Eu5Sn3H [I4/mcm]
functional: DFT (r2SCAN)
electrons per atom (filled shells, Sn 5p): 3.0
band centre from the Fermi level (filled shells, Sn 5p): -1.39 eV
electrons per atom (filled shells, H 1s): 1.2
band centre from the Fermi level (filled shells, H 1s): -4.19 eV

Ba2SrGe6 [Immm]
functional: DFT (r2SCAN)
bulk modulus: 36 GPa

Sr3Ni4Cu4 [I-43m]
functional: DFT (r2SCAN)
remark: metallic, and in good metals electrons carry most of the heat
bulk over shear modulus: 2.16
longitudinal sound speed: 4.43 km/s
transverse sound speed: 2.37 km/s
mean sound speed: 2.65 km/s
Debye temperature: 299 K
minimum lattice thermal conductivity: 0.73 W/(m K)

C24H24O18Yb2 [P-1]
functional: r2SCAN+rVV10
magnetisation: 0.035 T

Ti6AlP2 [P-62m]
functional: DFT (r2SCAN)
electrons per atom (filled shells, Ti 3d): 3.0
band centre from the Fermi level (filled shells, Ti 3d): -1.47 eV
electrons per atom (filled shells, Al 3p): 2.6
band centre from the Fermi level (filled shells, Al 3p): -2.11 eV
electrons per atom (filled shells, P 3p): 3.9
band centre from the Fermi level (filled shells, P 3p): -4.10 eV

WPt8Zn2 [C2/m]
functional: DFT (r2SCAN)
interband ε2 (0.5 eV): 109
interband ε2 (0.75 eV): 61
interband ε2 (1 eV): 46
interband ε2 (1.25 eV): 38
interband ε2 (1.5 eV): 37
interband ε2 (2 eV): 40

Sr6FeN5 [P63/mcm]
functional: r2SCAN shifted to the HSE06 gap
computed onset above band gap: 0.00 eV
onset of direct absorption at 10 per μm: 1.27 eV
direct absorption at 589 nm: 3.2 per μm
efficiency of an ideal solar cell 0.5 μm thick by direct absorption: 30.1 %

NiNb2O6 [C2/m]
functional: r2SCAN+U
nearest neighbours (Nb–O): 1.89 Å
nearest neighbours (Ni–O): 2.03 Å

Ca2Cu3ZnSn4 [P-4m2]
functional: DFT (r2SCAN)
computed band gap: 0.0 eV

BaRhAl6 [P4/mmm]
functional: DFT (r2SCAN)
energy of formation: -0.4 eV per atom

Ni2RhSb [P4/mmm]
functional: DFT (r2SCAN)
mean Bader basin volume (Ni): 11.2 Å³
mean Bader basin volume (Rh): 15.5 Å³
mean Bader basin volume (Sb): 15.9 Å³

GaO [P41212]
functional: r2SCAN shifted to the HSE06 gap
refractive index at long wavelengths: 1.89
electronic permittivity: 3.58
refractive index at 589 nm: 1.94
birefringence at long wavelengths: 0.088
birefringence at 589 nm: 0.095
Abbe number: 23